{"compound": "Al_4 cluster supported on a MoSe2 monolayer", "system": "lowest-lying isomer found, unreacted with the support", "method": "DFT (PBEsol)", "remark": "the same calculation in r2SCAN+rVV10 missed its lab check; the program warned about an electronic state", "energy cost of splitting off one atom as an isolated adatom [eV]": 1.62}
{"compound": "a 5-atom Zn cluster on β-Si3N4(10-10) with 4.5 NH2 and 4.5 NH per nm²", "system": "lowest form found, unreacted with the surface", "method": "DFT (PBEsol)", "remark": "the same calculation in r2SCAN+rVV10 missed its lab check; may include a change of the surface itself", "energy cost of splitting off one atom as an isolated adatom [eV]": 0.45}